## TiTaRe₂Mo₂ intermetallic (Imm2, No. 44)
DFT-HSE06 results
density of states N(E) averaged over approximately EF ± 0.2 eV: 0.733 states/eV per atom

## Mg₂ScAs₂ (magnesium scandium arsenide) (P3̄m1, No. 164), -2% biaxial strain in the (10-10) plane
vdW-DF-cx results
density of states N(E) averaged over approximately EF ± 0.2 eV: 0.444 states/eV per atom

## Ga₄AsBi₃ (R3m, No. 160)
optB88-vdW results
density of states N(E) averaged over approximately EF ± 0.2 eV: 0.103 states/eV per atom

## Cu2STe (I-42d)
TASK results
density of states N(E) averaged over approximately EF ± 0.2 eV: 0.657 states/eV per atom

## CoAg (R-3m)
DFT-r2SCAN results
density of states N(E) averaged over approximately EF ± 0.2 eV: 0.510 states/eV per atom
average vF: 5.549 10⁵ m/s
degree of spin polarisation around EF: -50.64 %
maximum spin magnetic moment on a single atom: 2.057 μ_B
orbital magnetic moment of the most magnetic element: 0.103 μ_B

## BaAu₂As₂ (barium gold arsenide) (P2₁/m, No. 11)
r2SCAN+rVV10 results
density of states N(E) averaged over approximately EF ± 0.2 eV: 0.386 states/eV per atom

## CrCu₃ intermetallic (Pm3̄m, No. 221)
LAK results
remark: not the ground state
density of states N(E) averaged over approximately EF ± 0.2 eV: 0.389 states/eV per atom
average vF: 5.936 10⁵ m/s
degree of spin polarisation around EF: -18.26 %
maximum spin magnetic moment on a single atom: 3.768 μ_B

## CoRu₂Sb (cobalt ruthenium antimonide) (Fm3̄m, No. 225), +3% biaxial strain in the (111) plane, other dimensions held
DFT-HSE06 results
density of states N(E) averaged over approximately EF ± 0.2 eV: 0.296 states/eV per atom
degree of spin polarisation around EF: 43.13 %
maximum spin magnetic moment on a single atom: 2.293 μ_B

## LaFeSi₃ (lanthanum iron silicide) (I4mm, No. 107), -1.5% uniaxial strain along [110]
DFT-r2SCAN results
density of states N(E) averaged over approximately EF ± 0.2 eV: 0.436 states/eV per atom
E_strained − E_unstrained: 2.198 meV/atom
σ_uniaxial (tensile > 0): -2.845 GPa

## MgCdHg4P4 (C2/m)
vdW-DF-cx results
remark: doubtful: the average over energy may be far from the value at the Fermi level itself, and can even change the other way
density of states N(E) averaged over approximately EF ± 0.2 eV: 0.165 states/eV per atom

## ZrTi4Ir (C2/m)
DFT (LDA) results
density of states N(E) averaged over approximately EF ± 0.2 eV: 1.199 states/eV per atom

## CoPtFe₆ intermetallic (P6̄m2, No. 187)
LAK results
remark: not the ground state
density of states N(E) averaged over approximately EF ± 0.2 eV: 0.527 states/eV per atom
degree of spin polarisation around EF: -54.25 %
maximum spin magnetic moment on a single atom: 3.025 μ_B